{"formula": "molybdenum impurity at the CSL Σ3 (112)[1-10] symmetric tilt boundary in face-centred cubic copper", "case": "one solute atom per 0.63 nm²", "xc": "RPBE", "remark": "the same calculation in r2SCAN missed its lab check", "ΔE_seg for the most stable segregation site, bulk Cu substitutional reference (negative = attractive) [eV]": -0.15}